TaNbCS2, sheet
functional: rev-vdW-DF2
remark: doubtful: it includes the strain energy of another functional's geometry
mixing energy relative to isostructural Nb2CS2 and Ta2CS2 sheets: -1.151 meV per atom